{"formula": "Bi4Te2S", "sg": "R-3m", "xc": "DFT-LDA", "shear modulus G [GPa]": 25, "modulus of elasticity [GPa]": 63}
{"formula": "HfZrC2", "sg": "R-3m", "xc": "r2SCAN meta-GGA", "shear modulus G [GPa]": 183, "modulus of elasticity [GPa]": 437}
{"formula": "SrAg2MnV2O8", "sg": "C2/c", "xc": "r2SCAN+U", "shear modulus G [GPa]": 22, "modulus of elasticity [GPa]": 58}
{"formula": "Nd3ScO6", "sg": "R-3", "xc": "r2SCAN meta-GGA", "shear modulus G [GPa]": 54, "modulus of elasticity [GPa]": 145}